Simulation summary

| Compound | Space group | Case | Functional | Remark | E_vac − E_VBM [eV] |
|---|---|---|---|---|---|
| Rb3Li2I5 | Immm | (010) surface, 6.1 Å film | DFT (r2SCAN) | - | 5.73 |
| Li2HOCl | P4mm | sheet, 1 layer | r2SCAN+D3(BJ) | doubtful | 8.94 |
| Nb3TeCl7 | No. 164 | sheet, 1 layer | DFT (LDA) | doubtful | 5.65 |
| (010) Ga6P2As3Sb surface | No. 8 | 12.0 Å film | DFT-PBEsol | - | 4.97 |